First-principles data

- Co2Pt3Cu in #123, (110) face, 7.6 Å film: PBEsol+DMFT largest lasting moment of a d shell in the paramagnet 1.791 μB, largest instantaneous moment of a d shell 1.972 μB
- Ag5Cu4 in #157, neutral vacancy on the Ag sublattice (next to 6 Ag and 6 Cu), 27-atom cell: DFT-r2SCAN mean outward shift of the defect site's first shell of neighbours -0.059 Å, largest shift of a host atom 0.176 Å
- BiTe in #164, Pt-for-Bi substitution (site 2 of 3), 1 in 18: HSE06+D3(BJ) (remark: doubtful: a hybrid seldom loses a moment, so this one has probably kept a false state from its start) computed gap between filled and empty levels 0.000 eV, net spin moment of the cell 0.000 μB, largest spin moment on one atom 0.083 μB
- MnAuAg in I4mm, (110) surface, 4.7 Å film: HSEsol computed band gap 0.0 eV
- Hf2TaNi in P4/mmm, (110) surface, 6.6 Å film: DFT (LDA) work function 3.7 eV
- Mg3RhPd2Ga3 in #189, In-for-Mg substitution, 1 in 9: PET-OMat-S (machine-learned potential) substitution energy 0.5 eV
- PdZn3 in #221, (111) face, 8.8 Å film: PET-OMat-S (machine-learned potential) surface energy 0.8 J/m2
- ordered In0.375Ga0.375Al0.25Sb in #8: rMS-RPBEl computed gap between filled and empty levels 0.000 eV